Compound, Space group, System, Method, Result
monoclinic WMo₃Te₈, #6, "ε_biax = +2% in the (001) plane, all other strains zero", DFT (LDA), electronic density of states near the Fermi level (within about 0.4 eV) 0.365 states/eV per atom
monoclinic Ta₅NbN₆, #8, (010) plane strained biaxially by +0.5%, revTPSS, electronic density of states near the Fermi level (within about 0.4 eV) 0.114 states/eV per atom
tetragonal PdPt₂Ni₉, #123, -, DFT (LDA), electronic density of states near the Fermi level (within about 0.4 eV) 1.559 states/eV per atom; electron spin polarization in an energy window around E_F -58.60 %; highest spin magnetic moment among all atomic sites 0.765 μB
rhombohedral Ta₂WCo₉, #160, -, DFT-PBEsol, electronic density of states near the Fermi level (within about 0.4 eV) 0.973 states/eV per atom